{"formula": "La3Ni4Al7", "sg": "C2/m", "xc": "r2SCAN meta-GGA", "bare intraband plasma frequency ħω_p [eV]": 2.94, "minimum principal-axis bare plasma energy ħω_p,min [eV]": 2.07, "ħω of the lowest plasmon [eV]": 14.11, "Q_LSP (−ε′/ε″) at 633 nm": 0.31, "percentage of solar radiation absorbed by an opaque slab [%]": 38, "VLT (10 nm film) [%]": 25}
{"formula": "Sc2Zr3Si4", "sg": "No. 14", "xc": "r2SCAN meta-GGA", "bare intraband plasma frequency ħω_p [eV]": 2.32, "ħω of the lowest plasmon [eV]": 16.85, "percentage of solar radiation absorbed by an opaque slab [%]": 50, "VLT (10 nm film) [%]": 29, "hyperbolic bandwidth [eV]": 0.00, "mean ε2 over 800–2500 nm (interband only, no Drude term)": 30}
{"formula": "Y4AlTeSe2", "sg": "No. 10", "xc": "r2SCAN+rVV10", "bare intraband plasma frequency ħω_p [eV]": 3.37, "minimum principal-axis bare plasma energy ħω_p,min [eV]": 2.92, "ħω of the lowest plasmon [eV]": 16.26, "percentage of solar radiation absorbed by an opaque slab [%]": 54, "VLT (10 nm film) [%]": 47, "hyperbolic bandwidth [eV]": 0.00}
{"formula": "CaLaRhPd", "sg": "No. 38", "xc": "r2SCAN meta-GGA", "bare intraband plasma frequency ħω_p [eV]": 1.96, "minimum principal-axis bare plasma energy ħω_p,min [eV]": 1.53, "ħω of the lowest plasmon [eV]": 10.25, "percentage of solar radiation absorbed by an opaque slab [%]": 44, "VLT (10 nm film) [%]": 24, "hyperbolic bandwidth [eV]": 0.00}